DFT results

Within HSE06, La on Sr's site in Sr6YAl(BO3)6 (space group R-3) is found to have a (1+/1−) CTL above the VBM of 5.69 eV, a (1+/1−) CTL below the CBM of 1.13 eV, a (1−/3−) CTL above the VBM of 6.37 eV and a (1−/3−) CTL below the CBM of 0.45 eV. A phosphorus vacancy adjacent to oxygen at the phosphorus position (VP–OP) in zinc-blende gallium(III) phosphide was studied in HSE06 (remark: the host may rearrange around O_P–v_P(+2); O_P–v_P can rearrange into a lower defect; v_P can rearrange into a lower defect), where its binding energy E<sub>b</sub> (Fermi level at the valence band maximum, positive means attraction) equals -0.09 eV. Within r2SCAN, hexagonal Fe<sub>3</sub>UB<sub>2</sub> (0001) (space group P6/mmm) (a half-occupied layer of Fe termination above UB<sub>2</sub>) is found to have a surface energy of 2.89 J/m^2. Within HSE06, phosphorus at the selenium position (PSe) in orthorhombic BaB<sub>2</sub>Se<sub>6</sub> (space group Cmce) (Wyckoff site 16g, x = 0.21, y = 0.19, z = 0.59) is found to have a (1+/0) CTL above the VBM of 0.87 eV, a (1+/0) CTL below the CBM of 1.84 eV, a (0/1−) CTL above the VBM of 1.17 eV and a (0/1−) CTL below the CBM of 1.54 eV.